Computed values

* Ga$_2$NP in R3m, no. 160: DFT-PBE formation energy -0.2 eV/atom